Calculated properties

Crystal & Symmetry & Theory & Remark & Voigt–Reuss–Hill shear modulus [GPa] & Young's modulus (Voigt–Reuss–Hill average) [GPa] & Maximum phonon frequency at Γ (simulation cell) [1/cm] & ν (Hill average) \\
\hline
PtSe2O8 & C2/m & rVV10 & doubtful: it relaxed to a cell whose proportions differ from the given one's by over 8% & 11.09 & 28.31 & 926.7 & 0.277 \\